Calculations on Ni2O7S in Pmn21 with r2SCAN+U and HSE06 yield a second-order elastic constant C11 of 208 GPa, a second-order elastic constant C12 of 70.6 GPa, a second-order elastic constant C13 of 59.3 GPa, a second-order elastic constant C22 of 123 GPa, a second-order elastic constant C23 of 65.5 GPa and a second-order elastic constant C33 of 152 GPa.

With r2SCAN+U, we obtain for CrCa2SbO6 in P21/m a one-dimensional rms displacement of Ca atoms at 298 K of 0.078 Å, a one-dimensional rms displacement of Cr atoms at 298 K of 0.056 Å, a one-dimensional rms displacement of Sb atoms at 298 K of 0.049 Å and a one-dimensional rms displacement of O atoms at 298 K of 0.077 Å.

Calculations on TlNa3O2 in Pnma with r2SCAN meta-GGA yield a constant-volume specific heat (Cv, 298 K) of 0.442 kJ/(kg K).

Calculations on ZnBa3Sb2O9 in P63/mmc with r2SCAN meta-GGA yield a heat capacity per unit mass at 300 K of 0.362 kJ/(kg K).

With r2SCAN meta-GGA, we obtain for Ba3MgRu2O9 in P-3m1 (at 300 K) a median mean free path of heat-carrying phonons of 56 nm, a median vg (heat carriers) of 3.2 km s⁻¹ and a median lifetime of the phonons responsible for heat conduction of 15 ps.

With r2SCAN meta-GGA, we obtain for Ba2O(SO4) in C2/m (remark: without LO-TO splitting) a maximum zone-center phonon frequency (no LO-TO splitting) of 1140 cm⁻¹.

With r2SCAN meta-GGA, we obtain for ZnS in P3m1 a mean energy of the longitudinal polar phonons of 42 meV.

Calculations on Ca3(BO3)As in P63/mmc (at 300 K) with r2SCAN meta-GGA yield a phonon thermal conductivity (κph) of 3.2 W/m·K, a κ_lat without phonon-isotope scattering of 3.2 W/m·K, a κph with boundary scattering for 100 nm grains of 2.5 W/m·K, a lattice thermal diffusivity (D_lat) of 1.7 mm²/s, a CV per unit volume of 1.88 MJ/(m³ K) and a heat-capacity-weighted anharmonic phonon linewidth as a percentage of frequency of 2.6.